formula, case, functional, shortest Rh(adsorbate)–Rh(surface) bond length [Å], minimum adsorbate–surface Cl–Rh distance [Å], d(Rh–Cl) in the adsorbate [Å]
RhCl adsorbed on the Rh(211) surface precovered with 3.7 × 10^14 Cl atoms/cm², 1.07 nm² cell, rev-vdW-DF2, 2.53, 2.42, 2.36